First-principles data

We ran HSE06 hybrid DFT on tantalum replacing zinc (Ta_Zn) in zinc-blende ZnTe and found that its d_min(Ta–Te), q = +2 is 2.66 Å, its Ta off-site displacement, q = +2 is 0.07 Å, its d_min(Ta–Te), q = +1 is 2.71 Å, its Ta off-site displacement, q = +1 is 0.06 Å, its d_min(Ta–Te), q = 0 is 2.71 Å and its Ta off-site displacement, q = 0 is 0.18 Å. We ran r2SCAN+rVV10 on interstitial Ta in α-As2Te3 (C2/m) (remark: this charge state isn't settled) and found that its d_min(Ta–Te), q = +5 is 2.62 Å, its d_min(Ta–Te), q = +3 is 2.58 Å and its d_min(Ta–As), q = +1 is 2.65 Å. We ran r2SCAN+rVV10 on interstitial tantalum (Ta_i) in trigonal tellurium (P3_121) and found that its d_min(Ta–Te), q = +3 is 2.64 Å, its d_min(Ta–Te), q = +2 is 2.63 Å, its d_min(Ta–Te), q = +1 is 2.57 Å, its d_min(Ta–Te), q = 0 is 2.62 Å and its d_min(Ta–Te), q = -1 is 2.60 Å. When tantalum replacing bismuth (Ta_Bi) in BiSbTe3 (P2/m) (alloy with ordered site occupancies) is calculated with DD-RSH-CAM, the d_min(Ta–Te), q = +2 is 2.77 Å, the Ta off-site displacement, q = +2 is 0.24 Å, the d_min(Ta–Te), q = +1 is 2.78 Å, the Ta off-site displacement, q = +1 is 0.22 Å, the d_min(Ta–Te), q = 0 is 2.80 Å and the Ta off-site displacement, q = 0 is 0.20 Å.